bare (111)-oriented iridium surface, ordered monolayer of the phosphonic acid C7H9O3P (R-PO(OH)2 → RPO3H* + ½ H2, R = benzyl), 5.24 molecules per nm², 2 per cell / rev-vdW-DF2 (remark: this kind of calculation missed its lab check) / monolayer thickness (top atom of the uncoated surface to top atom of the molecules, excluding H) 8.4 angstrom
cubic gold in Fm-3m, Cr diffusing by the vacancy mechanism, on Au's site, paired with a vacancy of Au / r2SCAN / Bader charge on Cr at the saddle point 1.00 e / m_Cr at the TS 4.01 μB / relaxation volume ΔV_rel at the transition state -5.0 Å³ / shortest Cr–Au separation in the transition-state geometry 2.66 angstrom